Computed values

r2SCAN + spin-orbit coupling gives electrons in In2Te2Se in Cc a highest power factor over relaxation time (with a coefficient of at least 100 microvolt per K, 300 K) of 1.5 ×10¹⁰ W/(m K² s) and a highest power factor over relaxation time (with a coefficient of at least 100 microvolt per K, 600 K) of 34 ×10¹⁰ W/(m K² s).

HSE06 + spin-orbit coupling predicts that HgCd2Se2S in Cmc21 has a undoped Seebeck coefficient with scattering by density of states (600 K) of -927 μV/K and a undoped Seebeck coefficient with scattering by density of states (900 K) of -612 μV/K.

r2SCAN + spin-orbit coupling gives electrons in the conduction band of Ge4SeS3 in Pm, No. 6 (remark: The undoped crystal's own electrons and holes change the coefficient by 10 μV/K or more up to 10¹⁸ per cm³ at 900 K, and the second set's often at heavier doping and lower temperature too. Those values hang on the gap, and on giving electrons and holes the same relaxation time. r2SCAN usually makes a gap too narrow. HSE06 gives these bands a gap of 1.05 eV) a Seebeck coefficient at 300 K (doping 1e+18 per cm³) of -470 μV/K, a Seebeck coefficient at 300 K (doping 1e+19 per cm³) of -273 μV/K, a Seebeck coefficient at 300 K (doping 1e+20 per cm³) of -88 μV/K and a Seebeck coefficient at 300 K (doping 1e+21 per cm³) of -38 μV/K.

HSE06 + spin-orbit coupling predicts that electrons in cubic CaTiO3 in Pm-3m has a Seebeck coefficient at 600 K (doping 1e+18 per cm³) of -683 μV/K, a Seebeck coefficient at 600 K (doping 1e+19 per cm³) of -485 μV/K, a Seebeck coefficient at 600 K (doping 1e+20 per cm³) of -291 μV/K and a Seebeck coefficient at 600 K (doping 1e+21 per cm³) of -123 μV/K.

r2SCAN+rVV10 and r2SCAN predicts that SmKGeSe4 in P21, No. 4 (remark: signs depend on the cell's orientation) has a piezoelectric stress coefficient (e14) of 0.01 C/m², a piezoelectric stress coefficient (e16) of -0.04 C/m², a piezoelectric stress coefficient (e21) of 0.11 C/m², a piezoelectric stress coefficient (e22) of 0.29 C/m², a piezoelectric stress coefficient (e23) of -0.08 C/m² and a piezoelectric stress coefficient (e25) of 0.01 C/m².

r2SCAN gives NdGa3(BO3)4 (neodymium gallium borate) in R32, No. 155 an elastic constant (C11) of 352 GPa, an elastic constant (C12) of 216 GPa, an elastic constant (C13) of 113 GPa, an elastic constant (C33) of 233 GPa, an elastic constant (C44) of 56.7 GPa and an elastic constant (C14) of 18.7 GPa.

r2SCAN gives CdSiN2 in I-42d (remark: signs depend on the cell's orientation) a piezoelectric strain coefficient (d14) of 4.3 pC/N and a piezoelectric strain coefficient (d36) of 4.6 pC/N.

r2SCAN predicts that CsHf2(PO4)3 in R-3c (at 300 K) has a frequency below which heat is carried (50%) of 59 cm-1 and a frequency below which heat is carried (90%) of 170 cm-1.